DFT results

crystal	symmetry	case	observed	theory	remark	electron affinity χ [eV]
Ge3SSeTe	Cm	(0 1 0) facet, 5.9 Å film	-	PBEsol	-	4.3
CsAcTe2	R-3m	(11-20) facet, 7.2 Å film	-	HSE06	-	2.3
In2SSe2	-	arsenic substituting for selenium (site 1 of 2) in a sheet, 1 in 8	-	r2SCAN	doubtful	5.1
NaBa2O6I	Fm-3m	(1 1 0) facet, 5.9 Å film	-	HSE06	-	2.5
HgZn2S2Te	Imm2	(1 0 0) facet, 4.0 Å film	-	PBEsol	-	3.6
wurtzite LiBr	P6_3mc	(10-10) facet, 7.2 Å film	-	PBEsol+D3	-	2.1
BeAg2SnTe4	I-42m	(100) surface, 6.1 Å film	-	PBEsol	-	4.8
GaAl4As5	I-4m2	(1 0 0) facet, 6.0 Å film	-	HSE06	-	4.8
CdO	-	(101) film, about 10 Å thick, with Zn for the outermost Cd	-	PBEsol	-	4.9
FrNa2P	Pmmn	(1 0 0) facet, 9.9 Å film	-	r2SCAN	-	2.3
In2Ga2BAs5	R3m	(11-20) facet, 6.0 Å film	-	HSE06	-	4.3
SrTiO3	P2_1/m	(0 1 0) facet, 7.7 Å film	SrTiO3 (perovskite, Pm-3m): electron affinity = 4.1 eV	WC	-	1.1
arsenopyrite-type FeAsTe	-	(1 0 0) facet, 11.2 Å film	-	WC	-	4.7
Pb2SeTe	C2/m	(0 1 0) facet, 11.1 Å film	-	LDA	-	4.6
Ba2GeBi2	C2/m	(0 1 0) facet, 9.2 Å film	-	r2SCAN	-	3.2
Ag2HgGeS3Se	Cm	(010) surface, 11.9 Å film	-	HISS+SOC	-	4.7
SrCF	C2/m	(0 1 0) facet, 8.1 Å film	-	vdW-DF3-opt1	-	1.6
Li2BaAs2	I4/mmm	(100) surface, 11.2 Å film	-	TM	-	2.4
Ga2Te5	I4/m	(1 0 1) facet, 20.6 Å film	-	PBEsol	-	4.3
SrCuSeF	P4/nmm	(100) surface, 4.0 Å film	-	PBEsol	-	3.0
ScInSe2	R3m	(11-20) facet, 3.8 Å film	-	PBEsol	-	3.7
AcOH	R-3m	(10-10) facet, 6.0 Å film	-	LDA	-	2.6
YAl3O6	-	(100) film, about 10 Å thick (on the ordered crystal's own axes), with Sc for the outermost Al	-	r2SCAN	-	1.0
NaCa3Bi2H	Immm	(100) surface, 4.6 Å film	-	LDA	-	2.3